Within PBE, In8AlGaP2As8 [Pm] is found to have a ΔHf of -0.25 eV per atom.